| compound | symmetry | case | method | result |
|---|---|---|---|---|
| SiC | F-43m | N on C's site at the Si core of the 30° Shockley partial, Burgers vector 1/6⟨112⟩, line along ⟨110⟩, glide plane (111), core structure: glide set, with its core atoms paired along the line, one defect per 12.3 Å of line | DFT-r2SCAN | nearest-neighbour distance of N in the bulk, charge state +1 1.91 Å; net charge on the nitrogen atom from Löwdin population analysis, for the bulk defect with total charge +1 -0.86 e |
| BAs | F-43m | N on As's site at the As core of the 30° Shockley partial, Burgers vector 1/6⟨112⟩, line along ⟨110⟩, glide plane (111), core structure: glide set, with its core atoms paired along the line, one defect per 13.5 Å of line | DFT-r2SCAN | nearest-neighbour distance of N in the bulk, charge state 0 1.72 Å; net charge on the nitrogen atom from Löwdin population analysis, for the bulk defect with total charge 0 -0.29 e; ΔV_rel (bulk, q = 0) -18.4 Å3 |